Computed values

Task: estimate the r²SCAN result for rock-salt PaAs.
Answer: current spin polarization (I_maj − I_min)/(I_maj + I_min) 0.0 %

Task: estimate the a learned potential, quasi-harmonic to first order, on a structure that the potential relaxed and DFT didn't result for BaRu4Sb12 in Im-3.
Answer: linear thermal expansion coefficient α_c at 300 K calculated with a machine learning interatomic potential 8.6 ×10⁻⁶ K⁻¹

Q: What does DD-r2SCANH with spin-orbit coupling give for Zn3PoBr4 in #1?
A: The excess of the smallest direct bandgap over the fundamental bandgap at the DD-r2SCANH level is 0.02 eV.

Q: What does r²SCAN give for AlVBPO8 in #1?
A: The E_form is -2.66 eV/atom.

Task: estimate the r²SCAN result for LiRh6SiP3 in P-6m2.
Answer: density 8.25 g/cc, decomposition energy ΔE_d (compound minus competing phases) 3 meV/atom, cohesive energy (E_coh) 5.31 eV/atom and Fermi-level density of states 0.40 per eV per atom

Task: estimate the r²SCAN result for TcGe in P213.
Answer: density 9.76 g/cc, decomposition energy ΔE_d (compound minus competing phases) 14 meV/atom, cohesive energy (E_coh) 5.23 eV/atom and Fermi-level density of states 0.76 per eV per atom

Task: estimate the PET-MAD scaled to r2SCAN+rVV10, in a cluster expansion on structures that the potential relaxed and DFT didn't result for CsPd5TlTe2 in #123 (pair: Te Tl).
Answer: ordering energy ΔE_ord (CE of a machine-learned interatomic potential, with scaling to DFT) 115 meV/atom

Q: What does r²SCAN give for Pb2CdTeO6 in R-3?
A: The volume is 14.1 Å³ per atom.